HSE06 predicts that 2H-YCuO2 (P6_3/mmc) has a calculated Eg of 3.50 eV. When YCuO2 (phase not stated) is measured, the optical gap is 3.5 eV. LDA (VWN) gives zinc-blende InP (+2% equibiaxial strain in (110), other strain components zero) (remark: doubtful: the gap is so narrow that the bands may be crossed or inverted) a calculated lowest direct band-gap energy E_dir of 0.130 eV. In experiments on unstrained InP (sphalerite, F-43m), the band gap is 1.35 eV (at Γ). PBEsol gives α-Ti (P6_3/mmc) (10 GPa) a bulk modulus K of 153 GPa. Experiment gives Ti (α (hcp), P63/mmc) at ambient pressure a bulk modulus of 105.1 GPa. PET-OMAD-S (machine-learned potential) gives KMgH3 (Pm-3m) (remark: without LO-TO splitting) a highest optical phonon frequency at Γ of 1218 cm⁻¹.